Calculated properties

Formula & Case & Method & Remark & Result \\
\hline
amorphous Zr2Al2O7 & S on O's site, mean over sites & HSE06 hybrid DFT & this method missed its lab check; a learned potential made the glass; only 1 of 6 sites gave a value & vertical transition level (0 → -1) relative to the valence band maximum 5.33 eV; vertical defect level below E$_c$, charge state 0 to -1 0.22 eV; vertical transition level (-1 → 0) relative to the valence band maximum 3.44 eV; vertical defect level below E$_c$, charge state -1 to 0 2.10 eV \\
C$_{19}$H$_{16}$O$_7$Si$_{58}$ glass (density 2.292 g/cm³) & - & r2SCAN+rVV10 & a learned potential made the glass & harmonic specific heat at 500 K 1.01 J/(g K); harmonic specific heat at 600 K 1.06 J/(g K) \\